Computed values

- Cu2Sb-type MnAlGe, -2% biaxial strain in the (110) plane: HSE06 (remark: doubtful) strain energy per atom 7.040 meV per atom, mean biaxial stress (tension positive) -3.643 GPa
- InSbS3 (space group Cmc21), +2.4% uniaxial strain along [010]: r2SCAN+D3(BJ) strain energy per atom 1.378 meV per atom, uniaxial stress (+ tensile, − compressive) 0.718 GPa
- TiSnO4 (space group I-4m2), +3% biaxial strain in the (001) plane: rigid-ion Morse (force field) strain energy per atom 21.83 meV per atom, mean biaxial stress (tension positive) 9.108 GPa
- GeSi5N8 (space group F-43m), -0.8% uniaxial strain along [111]: GAM strain energy per atom 1.298 meV per atom, uniaxial stress (+ tensile, − compressive) -5.412 GPa
- 4H-SnS2, +2.25% shear strain between [1-100] and [11-20]: rVV10 strain energy per atom 1.538 meV per atom, shear stress τ 0.926 GPa
- Al3As2Sb (space group I-4m2), +1.5% biaxial strain in the (110) plane: PET-OMat-S+D3(BJ) (machine-learned potential) strain energy per atom 3.103 meV per atom, mean biaxial stress (tension positive) 1.352 GPa
- Sr2GeO4 (space group I4/mmm), +1% biaxial strain in the (001) plane: r2SCAN strain energy per atom 1.683 meV per atom, mean biaxial stress (tension positive) 2.291 GPa
- OsGa3 (space group P42/mnm), -1.2% biaxial strain in the (001) plane: PET-OMat-S (machine-learned potential) strain energy per atom 3.266 meV per atom, mean biaxial stress (tension positive) -2.390 GPa
- ZnWO4 (space group P2/c), +2% uniaxial strain along [010], other dimensions held: LDA strain energy per atom 2.847 meV per atom, uniaxial stress (+ tensile, − compressive) 4.574 GPa
- CuCd2InSe4 (space group Cm), +1% biaxial strain in the (010) plane: r2SCAN strain energy per atom 1.407 meV per atom, mean biaxial stress (tension positive) 0.839 GPa
- SnSi3 (space group Cmcm), -2.25% biaxial strain in the (100) plane: GFN1-xTB (tight binding) strain energy per atom 7.865 meV per atom, mean biaxial stress (tension positive) -2.112 GPa
- Cd3Zn3S2Se4 (space group P3m1), +0.8% uniaxial strain along [1-100]: r2SCAN strain energy per atom 0.283 meV per atom, uniaxial stress (+ tensile, − compressive) 0.461 GPa
- MoN2 (space group P63/mmc), +2.4% uniaxial strain along [11-20]: PBEsol strain energy per atom 7.098 meV per atom, uniaxial stress (+ tensile, − compressive) 10.15 GPa
- ZnHgTi2O6 (space group R3), +2.4% uniaxial strain along [0001]: LDA strain energy per atom 3.176 meV per atom, uniaxial stress (+ tensile, − compressive) 3.913 GPa
- BaSrAsI (space group R3m), +0.8% biaxial strain in the (11-20) plane: PBEsol strain energy per atom 0.665 meV per atom, mean biaxial stress (tension positive) 0.417 GPa
- YScC (space group P2/m), +0.8% uniaxial strain along [010]: PET-OMat-S (machine-learned potential) strain energy per atom 0.544 meV per atom, uniaxial stress (+ tensile, − compressive) 1.033 GPa
- MgCd3Hg2S6 (space group P3m1), +1.6% uniaxial strain along [11-20]: BEEF-vdW strain energy per atom 0.827 meV per atom, uniaxial stress (+ tensile, − compressive) 0.683 GPa
- wurtzite BeTe, +1.5% biaxial strain in the (11-20) plane, other dimensions held: GFN1-xTB (tight binding) strain energy per atom 6.486 meV per atom, mean biaxial stress (tension positive) 3.127 GPa
- Heusler ZrRu2Sn, +0.5% biaxial strain in the (001) plane: MACE-MPA-0 (machine-learned potential) strain energy per atom 0.758 meV per atom, mean biaxial stress (tension positive) 1.452 GPa
- B5P3AsSb (space group R3m), +5.4% shear strain between [1-100] and [0001]: GFN1-xTB (tight binding) strain energy per atom 11.79 meV per atom, shear stress τ 5.262 GPa
- Ti4ZrN4 (space group I4/m), -3% biaxial strain in the (001) plane: GFN1-xTB (tight binding) strain energy per atom 17.06 meV per atom, mean biaxial stress (tension positive) -9.940 GPa
- CaZrN2 (space group R-3m), +1% biaxial strain in the (0001) plane, other dimensions held: PET-OMat-S (machine-learned potential) strain energy per atom 3.484 meV per atom, mean biaxial stress (tension positive) 4.091 GPa
- AlBP2 (space group Pmn21), +2.25% uniaxial strain along [100], other dimensions held: r2SCAN strain energy per atom 5.276 meV per atom, uniaxial stress (+ tensile, − compressive) 4.764 GPa
- Ga2AsSb (space group P3m1), +2.4% uniaxial strain along [11-20], other dimensions held: MACE-MPA-0 (machine-learned potential) strain energy per atom 3.985 meV per atom, uniaxial stress (+ tensile, − compressive) 1.956 GPa
- TeO2 (space group Fdd2), +1% biaxial strain in the (001) plane: r2SCAN strain energy per atom 1.125 meV per atom, mean biaxial stress (tension positive) 1.131 GPa
- FePtNi (space group I4mm), +2.4% biaxial strain in the (110) plane: PET-OMat-S (machine-learned potential) strain energy per atom 9.502 meV per atom, mean biaxial stress (tension positive) 4.694 GPa
- Be2SnSiAs4 (space group I-4), -1.6% biaxial strain in the (110) plane: PET-OMat-S (machine-learned potential) strain energy per atom 5.205 meV per atom, mean biaxial stress (tension positive) -2.548 GPa
- GaAl3N4 (space group P-4m2), +2% biaxial strain in the (100) plane: PET-OMat-S (machine-learned potential) strain energy per atom 11.34 meV per atom, mean biaxial stress (tension positive) 8.087 GPa
- GeSi2 (space group Imma), -0.5% uniaxial strain along [010]: PBEsol strain energy per atom 0.260 meV per atom, uniaxial stress (+ tensile, − compressive) -0.754 GPa
- Ga3AlPSb3 (space group Cm), +1% biaxial strain in the (010) plane: PBEsol strain energy per atom 1.981 meV per atom, mean biaxial stress (tension positive) 1.178 GPa
- AuCuAl2Se4 (space group I-4), +2.25% shear strain between [100] and [001]: rev-vdW-DF2 strain energy per atom 0.466 meV per atom, shear stress τ 0.451 GPa
- alpha-Si3N4 (space group P31c), +6.75% shear strain between [0001] and [11-20]: PET-OMat-S+D3(BJ) (machine-learned potential) strain energy per atom 19.33 meV per atom, shear stress τ 8.985 GPa